Simulation summary

formula, symmetry, method, remark, result
Pd2Au7, P-31m, DFT (r2SCAN), -, elastic constant (C11) 206 GPa; elastic constant (C12) 141 GPa; elastic constant (C13) 135 GPa; elastic constant (C33) 219 GPa; elastic constant (C44) 26.5 GPa; elastic constant (C15) 11.8 GPa
C19H20INO3, P1, r²SCAN+rVV10, -, elastic constant (C24) -0.5 GPa; elastic constant (C25) 3.1 GPa; elastic constant (C26) 4.1 GPa; elastic constant (C34) 3.4 GPa; elastic constant (C35) -3.4 GPa; elastic constant (C36) -1.7 GPa
Na5MnS4, Pmmn, DFT (r2SCAN), -, elastic constant (C44) 15.2 GPa; elastic constant (C55) 3.0 GPa; elastic constant (C66) 10.4 GPa
ScAu6In, C2/m, DFT (r2SCAN), -, elastic constant (C44) 37.5 GPa; elastic constant (C55) 22.7 GPa; elastic constant (C66) 37.3 GPa; elastic constant (C15) -12.3 GPa; elastic constant (C25) -3.2 GPa; elastic constant (C35) 6.1 GPa
AuTaF6, R-3, DFT (r2SCAN), elastically unstable, elastic constant (C11) 18.3 GPa; elastic constant (C12) 10.8 GPa; elastic constant (C13) 15.6 GPa; elastic constant (C33) 40.4 GPa; elastic constant (C44) -0.5 GPa; elastic constant (C14) -0.2 GPa
SrMg5Pt2, Immm, DFT (r2SCAN), -, elastic constant (C44) 16.4 GPa; elastic constant (C55) 27.1 GPa; elastic constant (C66) 36.3 GPa
CaCu2In3, Cmcm, DFT (r2SCAN), -, elastic constant (C11) 51.1 GPa; elastic constant (C12) 47.1 GPa; elastic constant (C13) 50.8 GPa; elastic constant (C22) 99.7 GPa; elastic constant (C23) 57.9 GPa; elastic constant (C33) 115 GPa
SrNiSiN, P4/nmm, DFT (r2SCAN), -, elastic constant (C11) 158 GPa; elastic constant (C12) 79.1 GPa; elastic constant (C13) 81.0 GPa; elastic constant (C33) 203 GPa; elastic constant (C44) 52.6 GPa; elastic constant (C66) 67.4 GPa